First-principles data

Within r²SCAN+rVV10, K3La3ZrS8 (R-3m) is found to have a nearest neighbours (Zr–S) of 2.61 Å, a nearest neighbours (La–S) of 2.87 Å and a nearest neighbours (K–S) of 3.19 Å.
Within r²SCAN+rVV10, rhombohedral Y8Si3PTe4 (No. 166) is found to have a nearest neighbours (Y–P) of 2.86 Å, a nearest neighbours (Y–Si) of 2.86 Å and a nearest neighbours (Y–Te) of 3.13 Å.